formula & case & functional & result \\
\hline
Ta_Li defect at the (11$\bar{2}$0) 180° domain wall in R3c LiTaO$_3$ & Y-type wall, q = +4, defect at (0.25, 0.25, 0.25) in the rhombohedral cell of the paraelectric parent, 81 Å² of wall per defect & r2SCAN+rVV10 & shortest bond of Ta (at its best place at the wall) 1.91 Å; Bader charge of Ta (at its best place at the wall) 3.00 e; shortest bond of Ta (in its preferred domain) 1.91 Å; Bader charge of Ta (in its preferred domain) 3.00 e \\
Ta in place of Hf paired with N in place of O at the 180° domain wall on (010) in polar orthorhombic (Pca21) HfO2 & for a complex in the 0 charge state at (0, 0, 0) and (0.25, -0.25, -0.25) of the nonpolar parent cell, 3-fold oxygen site, one complex per 53 Å² of Pbca-like wall, tetragonal distortion inverted, polar layers in registry & r2SCAN+rVV10 & shortest bond of Ta (at its best place at the wall) 1.91 Å; Bader charge of Ta (at its best place at the wall) 2.92 e; shortest bond of N (at its best place at the wall) 1.91 Å; Bader charge of N (at its best place at the wall) -1.61 e; shortest bond of Ta (in its preferred domain) 1.91 Å; Bader charge of Ta (in its preferred domain) 2.92 e \\
Ta in place of Hf paired with N in place of O at the 180° domain wall on (010) in polar orthorhombic (Pca21) Hf0.5Zr0.5O2 & with the tetragonal pattern reversed and the polar layers in register, which is locally Pbca, cations ordered in planes that alternate along c, charge 0, defect at (0, 0, 0) and (0.25, -0.25, 0.25) of the non-polar parent's cell, 3-fold O site, one defect per 53 Å² of wall & r2SCAN+rVV10 & shortest bond of Ta (at its best place at the wall) 1.90 Å; Bader charge of Ta (at its best place at the wall) 2.90 e; shortest bond of N (at its best place at the wall) 1.90 Å; Bader charge of N (at its best place at the wall) -1.60 e; shortest bond of Ta (in its preferred domain) 1.92 Å; Bader charge of Ta (in its preferred domain) 2.92 e \\